First-principles data

When Li on Al's site next to S on N's site in wurtzite AlN in P63mc (charge +2, spin 3/2, about C3v symmetry, nucleus: S with 3 Al at 2.27 Å and 1 Li at 2.30 Å, part of the defect, 2.98 Å from the atom with the most spin) is calculated with PBEsol on HSE06 geometries (remark: the ground state is unsure; the isotropic part lacks core polarization), the isotropic ³³S hyperfine constant is 23.1 MHz and the ³³S axial hyperfine coupling constant b (where A∥ = a + 2b) is 3.22 MHz.
When the gas-phase dissociation TeCl(NiPr2)⁻ → TeCl + NiPr2⁻ is calculated with ωB97M-V//ωB97X-D3(BJ) (remark: not checked against measurements), the reaction energy for dissociation at 0 K is 2.71 eV.
We ran r2SCAN+rVV10 on the band of the skeletal bend at Si bonded to three C and three W (mixed with the W-C stretch of CH3 bonded to Si and W; symmetric W-Si stretch of Si bonded to three C and three W; one mode per cell) at the reacting site after the step SiMe3(NMe2) → SiMe3* + NMe2* on bare W(110) surface (simulation cell of 1.1 nm²) (remark: such values missed their lab check in r2SCAN+rVV10; the product may have lower forms) and found that its harmonic wavenumber is 334 cm-1 and its ω_harm (D in place of H) is 292 cm-1.
When the band of the bend of OH bonded to Hf and Si (one mode per cell) at the reacting site after the step Hf-O-H* + Hf(NMe2)4 → Hf-O-Hf(NMe2)3* + HNMe2 (earlier: HfCl4 binds at O-H and loses Cl as HCl, then H2O replaces the grafted group's Cl with OH, releasing HCl (three times)) on α-cristobalite SiO2(101) with 4.9 single silanols per nm² (1.6 nm² cell) is calculated with r2SCAN+rVV10 (remark: the product may have lower forms), the contribution of the assigned motion to the band is 69 %.
When the Sc_Hf-Sc_Hf complex in monoclinic hafnium oxide in P2₁/c, #14 (charge -1, spin 1/2, about C1 symmetry, nucleus: O with 2 Sc at 2.14 to 2.17 Å and 1 Hf at 2.21 Å, with the most spin) is calculated with hybrid DFT (HSE06) (remark: this charge is never the stable one), the p-projected spin magnetization within the atom's PAW sphere is 0.680 electrons.
When the etch step (*Ge)3Ge(OCH3) + H2O(g) → (*Ge)2Ge(OCH3)(OH) + *GeH (H2O breaking the Ge-Ge back bond) on H-terminated Ge(111) (one H per surface Ge atom) (in-plane cell area of 1.25 nm²) is calculated with transition-state theory on HSE06-D3(BJ)//r2SCAN+rVV10 (remark: r2SCAN+rVV10 missed its lab check on barriers), the log10 of the elementary-step rate per free surface site in s⁻¹ from the gas at p = 1 Torr and T = 25 °C is -29.0, the log10 of the elementary-step rate per free surface site in s⁻¹ from the gas at p = 1 Torr and T = 250 °C is -15.5, the log10 of the elementary-step rate per free surface site in s⁻¹ from the gas at p = 1 Torr and T = 600 °C is -8.1, the common logarithm of the rate coefficient in s⁻¹ for crossing the barrier from the adsorbed state at 25 °C is -24.7, the common logarithm of the rate coefficient in s⁻¹ for crossing the barrier from the adsorbed state at 250 °C is -9.3 and the common logarithm of the rate coefficient in s⁻¹ for crossing the barrier from the adsorbed state at 600 °C is -1.1.
When an interstitial N2 molecule in amorphous In-Ga-Zn oxide (In:Ga:Zn = 1:3:2) (mean over sites beside voids) is calculated with HISS (remark: a learned potential made the glass; not checked against measurements; a lower hop is often missed; one hop doesn't show how mobile it is), the E_mig of the lowest-barrier single jump of N₂ at q = 0 is 1.82 eV.
When Ge_Hf in hafnon (hafnium silicate) (net spin moment: 0 μB for charge 0, 1 μB for charge -1) is calculated with HISS (remark: one charge is never the lowest (negative U); such values missed their lab check), the luminescence band width at 0 K for capture of an electron by the defect with charge 0 is 0.71 eV and the free-to-bound emission linewidth at 0 K (hole capture in charge state -1) is 0.59 eV.
When CHCCHC adsorbate on Al/Cu-terminated θ-phase CuAl₂(101) is calculated with RPBE//rev-vdW-DF2 (remark: the same calculation in rev-vdW-DF2 missed its lab check), the E_form using CH₄ gas and H₂ gas as references is 7.80 eV.
We ran LDA on r2SCAN+rVV10 geometries on (0001)-oriented wurtzite Al₀.₆₇Sc₀.₃₃N between shorted (110)-oriented molybdenum electrodes (8 cation planes thick, ordered alloy with zigzag chains of the rarer cation, bcc Mo strained to fit the film, abrupt single-domain model, with 1/3 H added for each outermost cation at its top interface) (remark: not checked against measurements; such voltages were far off in lab checks, mostly with the wrong sign) and found that its top-minus-bottom electron barrier asymmetry at D = 0, expressed as a voltage is -0.01 V.
We ran hybrid DFT (HSE06) on Feᵢ in cubic gallium arsenide (charge +2, spin 2, about C3v symmetry, nucleus: As with 4 Ga at 2.51 to 2.52 Å and 1 Fe at 2.61 Å, 2.61 Å from the atom with the most spin) (remark: the isotropic part lacks core polarization; in a test radical the isotropic part was over 25% off the all-electron value) and found that its principal HFCC A(⁷⁵As), smallest in magnitude is 0.61 MHz, its ⁷⁵As hyperfine principal component A2 (ordered by magnitude) is 9.32 MHz and its principal HFCC A(⁷⁵As), greatest in magnitude is 9.32 MHz.
We ran r2SCAN with semicore states on an O atom (bonded to 2 In and 1 Ga at 1.90 to 2.11 Å) in amorphous In-Ga oxide (In:Ga = 2:1) (defect-free, quenched sample 6) (remark: such values missed their lab check; a learned potential made the glass) and found that its oxygen-17 quadrupolar coupling C_Q is 3.90 MHz.
When Ag diffusion along the Σ3(111)[11̄0] symmetric tilt GB in bcc Mo is calculated with RPBE (remark: the same calculation in r2SCAN missed its lab check), the Arrhenius activation energy for diffusion along [11̄0], including any point-defect formation term is 2.07 eV, the Arrhenius activation energy for diffusion along [112̄], including any point-defect formation term is 2.07 eV, the minimum activation energy over directions, referenced to bulk diffusion is -1.45 eV and the effective boundary activation energy with segregation, Qgb + E_seg, minus the bulk activation energy (lowest-Q direction) is -2.66 eV.
We ran DFT (r2SCAN) on vacancy-mediated Pd diffusion in hafnium in P6₃/mmc, #194 (substitutional on the Hf site, paired with V_Hf) and found that its Pd magnetic moment in the lowest-energy configuration is 0.02 Bohr magnetons, its ΔV_rel (ground state) is -18.1 Å^3 and its shortest Pd–Hf interatomic distance in the most stable configuration is 2.97 Å.
We ran DD-r2SCAN on Be_Zr in m-zirconia (N↑ − N↓ equivalent to 0 μB at q = 0 and 1 μB at q = -1, higher-lying local minimum at q = 0) (remark: it has rearranged away from the named sites; the same atoms are lower as another defect; a lower electronic state was found; one charge is never the lowest (negative U); the host also self-traps holes; from an extrapolated curve; such barriers missed their lab check, and real ones can be far lower) and found that its ΔEb for h⁺ capture (Marcus), initial charge state -1 is 0.26 eV.
We ran DFT (r2SCAN) on nickel solute at the Σ7 CSL symmetric tilt boundary (321)[1̄11] in fcc copper (A = 0.96 nm² per solute) (remark: only its sign was checked against measurements) and found that its solute-induced change in the work of separation per solute atom in the Rice-Wang model, lowest-energy site on either fracture surface (negative = embrittling) is -0.01 eV and its areal change in separation energy caused by the solute, for the most favorable site on either fracture surface is 0.00 J/m2.